DFT results

crystal & system & functional & mean distance from N to 2 C neighbours (for the defect's N) [Å] \\
\hline
diamond (C) & N–Si defect pair (NC–SiC), Cs geometry, charge q = 0 & HSE06 at r2SCAN's lattice & 1.434 \\